Calculated properties

## Pd2GeO6, sheet
PBEsol results
electron affinity χ: 6.22 eV

## As4Sb4TeSe5 (No. 10)
LDA results
remark: doubtful: it includes the strain energy of another functional's geometry
formation energy per atom: -0.11 eV per atom

## Sn3GeSi12 (No. 8), neutral Sn vacancy defect (next to 3 Si and 1 Sn), 32-atom cell, from the pure elements
MS-B86bl results
remark: doubtful: it includes the strain energy of another functional's geometry
defect formation enthalpy ΔH_f: 0.45 eV

## Pb3SSe2 (No. 2), neutral Pb vacancy defect (site 1 of 4), 24-atom cell
HSE06 results
theoretical largest gap near E_F: 0.919 eV
theoretical electronic gap between occupied and empty levels: 0.000 eV

## Zr2TiCN2 (No. 156)
PBEsol results
DOS near E_F (about ±0.4 eV): 0.324 states/eV per atom

## In4Te2SeS (No. 160), Cl on the Te site (site 2 of 2), 1 in 8
LDA results
remark: doubtful: it includes the strain energy of another functional's geometry
ΔE_sub: -0.38 eV

## intermetallic Pt7Cu (No. 225), Sn on the Cu site, 1 in 4
OFR2 results
remark: doubtful: it includes the strain energy of another functional's geometry
ΔE_sub: -0.97 eV

## intermetallic PdAg3, film with its surfaces parallel to the (100) planes, about 12 Å thick ({0001} on the underlying hexagonal axes), with Li for the outermost Ag
HSE06 results
work function Φ: 3.63 eV

## Ta3Mo2 (I4/mmm), neutral Mo vacancy, 25-atom cell
r²SCAN+SOC results
DOS near E_F (about ±0.4 eV): 0.886 states/eV per atom

## niobium sulfide (Nb3S4) (No. 176), Te on the S site (6-fold site), 1 in 16
r²SCAN+D3(BJ)-ATM results
ΔE_sub: 2.72 eV

## magnesium molybdenum fluoride (MgMoF6) (No. 12)
HSE06+D3 results
lattice constant a: 5.018 Å
lattice constant c: 5.012 Å
density ρ: 3.761 g cm⁻³
mean nearest-neighbour distance: 1.957 Å
β angle of the conventional unit cell: 102.3 deg
average layer-to-layer distance: 4.208 Å

## G-phase MnAl12, Zn on the Al site, 1 in 24
r²SCAN results
ΔE_sub: 0.21 eV

## HoPO4, film with its surfaces parallel to the (110) planes, about 10 Å thick
PBEsol results
lattice constant a: 5.727 Å
unit cell dimension b: 5.727 Å
mean nearest-neighbour distance: 1.671 Å
geometric thickness (center to center of the outermost atoms): 9.111 Å

## strontium calcium titanium oxide (SrCaTi2O6) (No. 121), (100) face, 8.1 Å film
PBEsol results
E_vac − E_VBM: 6.21 eV

## NaVO2F2 (P21), Li substituting for Na, 1 in 4
DD-RSH-CAM results
theoretical largest gap near E_F: 6.100 eV
theoretical electronic gap between occupied and empty levels: 6.100 eV

## hafnium titanium vanadium oxide (HfTiV2O8) (No. 6)
r²SCAN results
net spin moment: 0.17 μ_B/atom

## hafnium phosphide (Hf3P) (No. 82)
MACE-MPA-0 (machine-learned potential) results
atomic volume: 19.0 Å^3/atom

## cesium strontium tin sulfide (Cs2SrSn2S4) (No. 12), (100) face, 7.9 Å film
HSE06 results
electron affinity χ: 2.72 eV

## magnesium lead sulfide (Mg3Pb5S8) (No. 38), Bi on the Mg site (site 1 of 2), 1 in 6
r²SCAN results
remark: doubtful
ΔE_sub: 3.23 eV

## DySBr (Pmmn)
r²SCAN+D3(BJ) results
formation energy per atom: -2.40 eV per atom

## Si5C (No. 115)
HSE06 results
DOS near E_F (about ±0.4 eV): 0.016 states/eV per atom

## tungsten molybdenum nitride (W3Mo5N4) (No. 25)
PBEsol results
DOS near E_F (about ±0.4 eV): 0.633 states/eV per atom

## SrFeRhP2 (I-4m2)
PBEsol results
DOS near E_F (about ±0.4 eV): 0.458 states/eV per atom
modulus of rigidity (Hill average): 55.97 GPa
isotropic Young's modulus in the Voigt–Reuss–Hill (VRH) scheme: 140.9 GPa
elastic stiffness coefficient c11: 228.3 GPa
elastic stiffness coefficient c12: 88.56 GPa
elastic stiffness coefficient c13: 56.93 GPa

## Fe4CoAl2 (R-3m)
PBEsol results
transverse sound velocity v_t of the polycrystalline aggregate: 3.664 km/s
Debye temperature Θ_D from the average sound velocity: 542.8 K

## Zr2S3 (C2/m), (010) surface, 10.7 Å film
HSE06 results
work function Φ: 4.01 eV

## Y4N2S2Se (No. 12), (010) face, 7.6 Å film
PBEsol results
E_vac − E_VBM: 4.43 eV

## intermetallic Ca2VIr3 (No. 194), (10-10) face, 14.2 Å film
vdW-DF-cx results
theoretical bandgap: 0.00 eV

## Ag2TcI6 (R-3), Re substituting for Tc, 1 in 4
r²SCAN+rVV10 results
lattice constant a: 7.281 Å
lattice constant c: 19.45 Å
⟨d⟩ from the doped site to its 6 NNs: 2.733 Å
relative change in volume per atom: 4.582 %

## ZrOTe (No. 129), 2D sheet, 2 layers
HSE06+D3 results
mean nearest-neighbour distance: 2.466 Å
geometric thickness (center to center of the outermost atoms): 14.80 Å
average layer-to-layer distance: 9.082 Å

## intermetallic Y2Rh2Zn (No. 15), (100) face, 14.3 Å film
r²SCAN results
work function Φ: 3.34 eV

## intermetallic RhAg8 (No. 139)
r²SCAN results
formation energy per atom: 0.08 eV per atom

## intermetallic La3Cu2Sn2 (No. 71), (100) face, 10.9 Å film
PBEsol results
net spin moment: 0.08 μ_B/atom